With r²SCAN, we obtain for Mg3Cu4Al2 (C2/m) a spectral position of the reflectivity minimum of 460 nm and a reflectance at the dip of 55 %.
Calculations on La6PdAg5 (Cmmm) with r²SCAN yield a spectral position of the reflectivity minimum of 600 nm and a reflectance at the dip of 44 %.
Calculations on Ca3Zn2In (Cmmm) with r²SCAN yield a spectral position of the reflectivity minimum of 630 nm and a reflectance at the dip of 53 %.
With r²SCAN, we obtain for Sc5Rh4In (P4/mmm) a spectral position of the reflectivity minimum of 400 nm and a reflectance at the dip of 34 %.
Calculations on SrGe (Pnma) with r²SCAN yield a spectral position of the reflectivity minimum of 460 nm and a reflectance at the dip of 40 %.
Calculations on CaNi2Zn5 (Immm) with r²SCAN yield a spectral position of the reflectivity minimum of 500 nm and a reflectance at the dip of 57 %.
Calculations on RhIr2Zn3Ga3 (P-62m) with r²SCAN yield a spectral position of the reflectivity minimum of 560 nm and a reflectance at the dip of 47 %.
Calculations on ZrRuAl2 (P4/mmm) with r²SCAN yield a spectral position of the reflectivity minimum of 570 nm and a reflectance at the dip of 36 %.
Calculations on Ga2SnBi2 (I4/mmm) with r2SCAN+rVV10 yield a spectral position of the reflectivity minimum of 460 nm and a reflectance at the dip of 76 %.
Calculations on Ba5Pd2Ag (I4/mcm) with r²SCAN yield a spectral position of the reflectivity minimum of 420 nm and a reflectance at the dip of 36 %.
With r²SCAN, we obtain for Y8PSe4S3 (R-3m) a spectral position of the reflectivity minimum of 430 nm and a reflectance at the dip of 12 %.
Calculations on La5Pt5Au2 (C2/m) with r²SCAN yield a spectral position of the reflectivity minimum of 530 nm and a reflectance at the dip of 41 %.
Calculations on SrPd2InSi (P4/nmm) with r²SCAN yield a spectral position of the reflectivity minimum of 410 nm and a reflectance at the dip of 32 %.
Calculations on TiPdZnIn (F-43m) with r²SCAN yield a spectral position of the reflectivity minimum of 480 nm and a reflectance at the dip of 36 %.
Calculations on Ca3Ni2P3 (Cmcm) with r²SCAN yield a spectral position of the reflectivity minimum of 460 nm and a reflectance at the dip of 26 %.
Calculations on TiCu2Au2 (C2/m) with r²SCAN yield a spectral position of the reflectivity minimum of 480 nm and a reflectance at the dip of 48 %.